Calculated properties

PW6B95-D3(BJ)//ωB97X-D3(BJ) predicts that the gas-phase abstraction Ru(PhEt)(chd) + F → Ru(cyclo[CH2CHCHCHCHCH])(PhEt) + HF (PhEt: ethylbenzene, chd: 1,3-cyclohexadiene) (remark: the same calculation in ωB97M-V missed its lab check on activation energies) has an activation enthalpy ΔH‡ at 298 K for the doublet pathway from isolated reactants of -175.1 kJ mol⁻¹.
r2SCAN-D4//ωB97X-D3(BJ) predicts that the gas-phase ligand exchange Ti(N(CH3)2)2Cl2 + Al(CH3)3 → Ti(N(CH3)2)(CH3)Cl2 + Al(N(CH3)2)(CH3)2 (remark: not checked against measurements; the saddle lies below the separated products) has an activation enthalpy at 298 K relative to the separated reactants on the singlet surface of 7.9 kJ mol⁻¹.
CCSD(T)//ωB97X-D3(BJ) gives the gas-phase proton-transfer reaction MoF6 + HBr → MoBrF5 + HF (remark: the same calculation in ωB97M-V missed its lab check on activation energies; part of the path wasn't followed, so the barrier may be higher; its basis overbinds saddles with such heavy atoms, so the barrier is probably too low) an activation enthalpy at 298 K relative to the separated reactants on the singlet surface of 95.9 kJ mol⁻¹.
PW6B95-D3(BJ)//ωB97X-D3(BJ) gives the gas-phase ligand exchange WBr5 + GeH4 → WHBr4 + GeH3Br (remark: not checked against measurements; strong spin-orbit coupling is left out) an activation enthalpy ΔH‡ at 298 K for the doublet pathway from isolated reactants of 54.7 kJ mol⁻¹.
PBE0-D3(BJ)//ωB97X-D3(BJ) predicts that the gas-phase proton-transfer reaction WO2Cl2 + PH3 → WO2(PH2)Cl + HCl (remark: the same calculation in ωB97M-V missed its lab check on activation energies) has an activation enthalpy at 298 K relative to the separated reactants on the singlet surface of 99.2 kJ mol⁻¹.
ωB97M-V//ωB97X-D3(BJ) predicts that the gas-phase proton-transfer reaction SnCl3F + HF → SnCl2F2 + HCl (remark: this method missed its lab check on activation energies) has an activation enthalpy at 298 K relative to the separated reactants on the singlet surface of 51.8 kJ mol⁻¹.
CCSD(T)//ωB97X-D3(BJ) gives gas-phase ligand exchange between Al(CH3)2Cl and SiH(CH3)3 to form AlH(CH3)Cl and Si(CH3)4 (remark: not checked against measurements) an activation enthalpy at 298 K relative to the separated reactants on the singlet surface of 96.4 kJ mol⁻¹.
ωB97M-V//ωB97X-D3(BJ) gives the gas-phase protolysis SiH2(N(CH3)2)(NH2) + NH3 → SiH(N(CH3)2)(NH2)2 + H2 (remark: this method missed its lab check on activation energies) an activation enthalpy at 298 K relative to the separated reactants on the singlet surface of 130.0 kJ mol⁻¹.
CCSD(T)//ωB97X-D3(BJ) gives the gas-phase proton-transfer reaction WBr2F3 + HF → WBrF4 + HBr (remark: the same calculation in ωB97M-V missed its lab check on activation energies; the saddle lies below the separated products; strong spin-orbit coupling is left out; its basis overbinds saddles with such heavy atoms, so the barrier is probably too low) an activation enthalpy ΔH‡ at 298 K for the doublet pathway from isolated reactants of -12.5 kJ mol⁻¹.
PW6B95-D3(BJ)//ωB97X-D3(BJ) gives the gas-phase abstraction Cu(Me-amd) + NH2 → Cu(CH3NC(CH2)NCH3) + NH3 (Me-amd: N,N'-dimethylacetamidinate) (remark: the same calculation in ωB97M-V missed its lab check on activation energies) an activation enthalpy ΔH‡ at 298 K for the doublet pathway from isolated reactants of -17.7 kJ mol⁻¹.
PW6B95-D3(BJ)//ωB97X-D3(BJ) gives gas-phase ligand exchange between BBr3 and GeH4 to form BHBr2 and GeH3Br (remark: not checked against measurements) an activation enthalpy at 298 K relative to the separated reactants on the singlet surface of 79.2 kJ mol⁻¹.
PBE0-D3(BJ)//ωB97X-D3(BJ) predicts that the gas-phase proton-transfer reaction Ta(CH3O)3(NH2)2 + NH3 → Ta(CH3O)2(NH2)3 + CH3OH (remark: the same calculation in ωB97M-V missed its lab check on activation energies; the saddle lies below the separated products) has an activation enthalpy at 298 K relative to the separated reactants on the singlet surface of 30.5 kJ mol⁻¹.
PW6B95-D3(BJ)//ωB97X-D3(BJ) predicts that the gas-phase proton-transfer reaction Mo(NH2)2F4 + NH3 → Mo(NH2)3F3 + HF (remark: the same calculation in ωB97M-V missed its lab check on activation energies) has an activation enthalpy at 298 K relative to the separated reactants on the singlet surface of 50.0 kJ mol⁻¹.
PBE0-D3(BJ)//ωB97X-D3(BJ) predicts that the gas-phase proton-transfer reaction SiCl4 + CH3C(O)OH → SiCl3OC(CH3)(O) + HCl (remark: the same calculation in ωB97M-V missed its lab check on activation energies; part of the path wasn't followed, so the barrier may be higher) has an activation enthalpy at 298 K relative to the separated reactants on the singlet surface of 50.3 kJ mol⁻¹.
r2SCAN-D4//ωB97X-D3(BJ) gives the gas-phase proton-transfer reaction RhCl(CO)2 + CH3CH2OH → Rh(CH3CH2O)(CO)2 + HCl (remark: the same calculation in ωB97M-V missed its lab check on activation energies; the saddle lies below the separated products) an activation enthalpy at 298 K relative to the separated reactants on the singlet surface of 13.5 kJ mol⁻¹.
PBE0-D3(BJ)//ωB97X-D3(BJ) gives the gas-phase protolysis Ti(N(CH3)2)4 + (CH3)2NNH2 → Ti(CH3N(CH3)NH)(N(CH3)2)3 + HN(CH3)2 (remark: the same calculation in ωB97M-V missed its lab check on activation energies) an activation enthalpy at 298 K relative to the separated reactants on the singlet surface of 29.5 kJ mol⁻¹.
PW6B95-D3(BJ)//ωB97X-D3(BJ) gives the gas-phase ligand exchange WH2Br3 + AlH3 → WH3Br2 + AlH2Br (remark: not checked against measurements; the saddle lies below the separated products; strong spin-orbit coupling is left out) an activation enthalpy ΔH‡ at 298 K for the doublet pathway from isolated reactants of -113.1 kJ mol⁻¹.
PBE0-D3(BJ)//ωB97X-D3(BJ) predicts that the gas-phase protolysis SiCl3CH3 + HCl → SiCl4 + CH4 (remark: the same calculation in ωB97M-V missed its lab check on activation energies) has an activation enthalpy at 298 K relative to the separated reactants on the singlet surface of 194.8 kJ mol⁻¹.
r2SCAN-D4//ωB97X-D3(BJ) predicts that the gas-phase ligand exchange Ti(N(CH3)2)4 + Al(CH3)2Cl → Ti(N(CH3)2)3Cl + Al(N(CH3)2)(CH3)2 (remark: not checked against measurements; the saddle lies below the separated products; a lower saddle may exist) has an activation enthalpy at 298 K relative to the separated reactants on the singlet surface of -78.2 kJ mol⁻¹.
r2SCAN-D4//ωB97X-D3(BJ) predicts that the gas-phase proton-transfer reaction SiHClI2 + HI → SiHI3 + HCl (remark: the same calculation in ωB97M-V missed its lab check on activation energies) has an activation enthalpy at 298 K relative to the separated reactants on the singlet surface of 149.4 kJ mol⁻¹.
r2SCAN-D4//ωB97X-D3(BJ) predicts that the gas-phase abstraction SnCl4 + GeH3 → SnCl3 + GeH3Cl (remark: the same calculation in ωB97M-V missed its lab check on activation energies) has an activation enthalpy ΔH‡ at 298 K for the doublet pathway from isolated reactants of -11.2 kJ mol⁻¹.
r2SCAN-D4//ωB97X-D3(BJ) gives gas-phase ligand exchange between TiF4 and In(CH3)3 to form Ti(CH3)F3 and In(CH3)2F (remark: not checked against measurements; the saddle lies below the separated products; a lower saddle may exist) an activation enthalpy at 298 K relative to the separated reactants on the singlet surface of -8.9 kJ mol⁻¹.
r2SCAN-D4//ωB97X-D3(BJ) predicts that the gas-phase ligand exchange SiF4 + GeH4 → SiHF3 + GeH3F (remark: not checked against measurements) has an activation enthalpy at 298 K relative to the separated reactants on the singlet surface of 184.3 kJ mol⁻¹.
PBE0-D3(BJ)//ωB97X-D3(BJ) gives the gas-phase abstraction MoH2Cp2 + F → MoHCp2 + HF (remark: the same calculation in ωB97M-V missed its lab check on activation energies) an activation enthalpy ΔH‡ at 298 K for the doublet pathway from isolated reactants of -190.6 kJ mol⁻¹.